First-principles data

Calculations on the vacancy–Cl complex (V_Si–Cl_C) in 4H-silicon carbide (4H polytype, charge 0, spin 1/2, on the hexagonal site of C and the quasi-cubic site of Si, about C1 symmetry, nucleus: C with 3 Si at 1.79 to 1.80 Å, 3.37 Å from the atom with the most spin) with HSE yield an isotropic ¹³C hyperfine coupling constant of 26.3 MHz, an anisotropic ¹³C HFC A_aniso (A∥ = A_iso + 2A_aniso) of 12.1 MHz, a N↑ − N↓ in the atom's Voronoi cell of 0.126 electrons, an atomic s spin population ρ_s (PAW sphere) of 0.006 electrons and a N_p↑ − N_p↓ in the atom's PAW sphere of 0.067 electrons.